Calculated properties

Compound  System  Theory  Remark  C_Q(¹⁷O) [MHz]
InGaZnO$_{4}$ (amorphous, low density, 4.75 g/cm³)  O atom (bonded to 1 In and 2 Ga; 3.80 Å from the defect) at interstitial H (charge +1; as a hydroxyl; nearest metals Zn at 2.4 Å, Zn at 2.4 Å, Ga at 2.7 Å, In at 2.9 Å and Zn at 3.4 Å)  LAK on r²SCAN geometries  such values missed their lab check; a learned potential made the glass  4.27